r2SCAN predicts that CuHg2GaTe4 (I-4) has a lattice constant a of 6.326 Å, a lattice parameter c of 12.44 Å, a mass density of 6.973 g/cm3, a mean NN distance of 2.649 Å and a mean nearest-neighbour (NN) distance of tellurium for a coordination number of 4 of 2.729 Å.
r2SCAN gives IrCu3 (Pmmm) (on the lattice of IrRh3) an e-ph coupling constant of 0.649 and a mean free path le of conduction electrons at room temperature of 4.215 nm.
r2SCAN+rVV10 gives CoBiSe (Pmn21) (same cell size and shape as CoBiTe) a near-Fermi-level density of states (DOS, window half-width ≈ 0.2 eV) of 0.353 states/eV per atom.
rSCAN gives rutile GeO2 (P42/mnm) (+6.75% shear strain between [001] and [110]) a computed band gap Eg of 2.41 eV. When unstrained GeO2 (rutile, P42/mnm) is measured, the band gap is 4.6 eV.
SCAN+rVV10 predicts that In4NP3 (Amm2) (remark: doubtful: it includes the strain energy of another functional's geometry) has a formation energy from the elements of -0.14 eV/atom.
PBEsol predicts that MoRhAl (I4mm) has a Drude plasma energy ħω_p along the c axis of 2.655 eV, a bulk resistivity × MFP, directional mean of 15.30 10⁻¹⁶ Ω m², a basal-plane resistivity scaling figure of merit (ρ0λ) of 12.43 10⁻¹⁶ Ω m², an out-of-plane (c-axis) ρλ product of 28.44 10⁻¹⁶ Ω m², a Poisson's ratio (Hill) of 0.276 and a longitudinal sound velocity vl (polycrystalline) of 6.587 km s⁻¹.
HSE12s predicts that TaAu3 (P4/mmm) has a near-Fermi-level density of states (DOS, window half-width ≈ 0.2 eV) of 0.452 states/eV per atom and an average vF of 7.447 10⁵ m/s.
HSE06 gives SrN3Cl (P21/m) a mean nearest-neighbour (NN) distance of strontium for a coordination number of 14 of 3.134 Å.